Simulation summary

r2SCAN run on SrMg2Pt3 in P6/mmm finished: formation enthalpy = -0.83 eV/atom
r2SCAN run on AgPaVS4 in Imma, #74 finished: formation enthalpy = -1.34 eV/atom
r2SCAN run on FePt2Cu3 in Fddd, #70 finished: formation enthalpy = -0.17 eV/atom
r2SCAN run on Ti5Sn3B in P63/mcm finished: formation enthalpy = -0.54 eV/atom
r2SCAN run on CrRh8Pt2 in C2/m, #12 finished: formation enthalpy = -0.08 eV/atom
r2SCAN run on K6AgF12 in R-3, #148 finished: formation enthalpy = -2.16 eV/atom
r2SCAN run on TaVRh2 in P4/mmm finished: formation enthalpy = -0.49 eV/atom
r2SCAN run on cementite-type triiron boride finished: formation enthalpy = -0.10 eV/atom
r2SCAN run on La2CoGe in P21/m, #11 finished: formation enthalpy = -0.43 eV/atom
r2SCAN+rVV10 run on C34H26O4 in P-1, #2 finished: formation enthalpy = -0.07 eV/atom
r2SCAN run on La3CoCu in P-1, #2 finished: formation enthalpy = -0.04 eV/atom
r2SCAN+U run on Ba3Fe2PdO9 in P-3m1 finished: formation enthalpy = -1.98 eV/atom
r2SCAN run on MnNiPtAl in F-43m, #216 finished: formation enthalpy = -0.69 eV/atom
r2SCAN run on Ba2Au6GaSi in Fm-3m, #225 finished: formation enthalpy = -0.53 eV/atom
r2SCAN+U run on MgNiCoO4 in Imma, #74 finished: formation enthalpy = -1.66 eV/atom
r2SCAN+rVV10 run on C34H20 in C2, #5 finished: formation enthalpy = 0.22 eV/atom